When the lithium silver aluminum telluride LiAgAl$_2$Te$_4$ in I$\bar{4}$ (bands: hse06, direction: fastest, kelvin: 300, field: 100, length: 50) is calculated with ensemble Monte Carlo (on r2SCAN's valleys corrected by HSE06), the electron mobility along the field by Monte Carlo is 670 cm²/(V s).